DFT results

- Cd2Zn6S5Se3 (P3m1): DFT-r2SCAN a-axis length 3.950 Å, lattice constant c 26.17 Å
- Sr2TiSnO6 (Fm-3m): AM05 average volume per atom 12.8 A^3/atom
- AcSbOSe2 (P4/nmm): r2SCAN+rVV10 formation energy -1.86 eV atom⁻¹
- ZrS2, (001) film, about 13 Å thick: DFT-HSE06 calculated bandgap energy 1.23 eV
- CaCu4In8 (C2/m), neutral antisite Cu on the In sublattice (Cu_In) (10-fold site), 26-atom host supercell, chemical potentials taken from the elemental phases: DFT (LDA) (remark: doubtful: it includes the strain energy of another functional's geometry) E_form -0.11 eV
- SnSi3 (P3m1), As on the Sn site (As_Sn) (site 2 of 2), sublattice concentration 1/8: DFT-HSE06 DOS within ~0.4 eV of EF 0.139 states/eV per atom
- MgNi5 (Cmmm), (010) surface, 10.7 Å film: r2SCAN+rVV10 DOS within ~0.2 eV of EF 0.958 states/eV per atom, spin polarization near EF -70.39 %, largest on-site spin moment 0.796 μB
- SrAuAs(11-20) surface (P-6m2), 11.0-Å-thick slab: HSE12s (remark: doubtful: this k-mesh is coarse for a metal) vacuum work function 3.69 eV
- 1T'-WTe2 (P21/m), free-standing 2D crystal, 2-layer: optB88-vdW DOS within ~0.2 eV of EF 0.175 states/eV per atom
- Zn3TaNb2F18 (Immm): DFT-r2SCAN average distance d_avg from Ta to the 6 nearest atoms 1.952 Å
- Sc5HfAg4 (P4/mmm): BEEF-vdW DOS within ~0.4 eV of EF 1.167 states/eV per atom
- BaPbTiNbO6 (I4/mmm): DFT-PBEsol DOS within ~0.4 eV of EF 0.231 states/eV per atom, formation energy referenced to the P4/mmm phases of Pb2TiNbO6 and Ba2TiNbO6 -1.660 meV atom⁻¹
- CoNiInSb(001) surface (P21), 15.3-Å-thick slab: vdW-DF2 DOS within ~0.2 eV of EF 0.651 states/eV per atom
- CoPt2Ni (I4/mmm): DFT-PBEsol average volume per atom 12.9 A^3/atom
- TaAg2 (P6/mmm): DFT-PBEsol average volume per atom 16.6 A^3/atom
- CrTi2ZrN4 (R3m), (11-20) surface, 7.6 Å film: DFT-HSE06 (remark: doubtful: it includes the strain energy of another functional's geometry) γ_surf 2.73 J m⁻²
- BaLaRu2Ge2 (P4mm), Ni substituting for Ru, 1 in 8: DFT-HSE06 substitutional energy 0.49 eV
- IrP2(010) surface (P21/c), 5.8-Å-thick slab: DFT-PBEsol γ_surf 1.84 J m⁻²
- Ti3AlP (Cmcm): BEEF-vdW formation energy -0.57 eV atom⁻¹
- CdHg2ZnS4(100) surface (I-42m), 5.7-Å-thick slab: HISS+SOC ionization potential (IP) 7.25 eV
- WPt12(001) surface (Im-3), 11.1-Å-thick slab: DFT-r2SCAN γ_surf 1.91 J m⁻²
- Y2CoZn (Fm-3m), (110) surface, 12.0 Å film: DFT-PBEsol DOS within ~0.2 eV of EF 0.844 states/eV per atom
- tilasite (CaMgAsO4F), P on the O site (P_O) (3-fold site), doped with 4.17% phosphorus: DFT-HSE06 calculated widest DOS gap near the Fermi level EF 2.110 eV, calculated HOMO-LUMO energy gap ΔEHL 1.947 eV, total magnetization of the cell 1 μB, largest on-site spin moment 0.406 μB
- VSn3Se8 (P-3m1): rev-vdW-DF2 (remark: doubtful: the cell and its end members may not have kept one structure) formation energy referenced to the P-3m1 phases of SnSe2 and VSe2 54.72 meV atom⁻¹
- AlB2-type YbB2: DFT-r2SCAN a-axis length 3.228 Å, lattice constant c 3.837 Å [measured: a = 3.25, c = 3.732 Å (hexagonal)]
- InAlAsSb (P3m1), (11-20) surface, 4.3 Å film: DFT-r2SCAN ionization potential (IP) 5.53 eV
- Fr4OCl2, (100)-oriented slab, film thickness ~14 Å, plane indexed on the ordered lattice, Rb replacing the outermost Fr atoms: DFT-HSE06 ionization potential (IP) 2.73 eV
- TiIrZn2(110) surface (F-43m), 12.9-Å-thick slab: HISS+SOC (remark: doubtful: the cells may differ in a second way, such as a distortion that only some of them made, so their differences needn't come from the stated change) DOS within ~0.2 eV of EF 0.372 states/eV per atom
- Ti3IrRhIn3 (P3), Pt on the Rh site (Pt_Rh), sublattice concentration 1/6: HSEsol DOS within ~0.4 eV of EF 0.338 states/eV per atom
- VO2(101) surface (I4/m), 8.1-Å-thick slab: DFT-HSE06 (remark: doubtful: it includes the strain energy of another functional's geometry) γ_surf 0.57 J m⁻²
- TiNb3B4 (Pmm2), S on the B site (S_B) (site 4 of 4), sublattice concentration 1/16: PET-OMat-S (machine-learned potential) substitutional energy 0.99 eV
- TaSe4 (P4/mcc): DFT-HSE06 DOS within ~0.2 eV of EF 0.199 states/eV per atom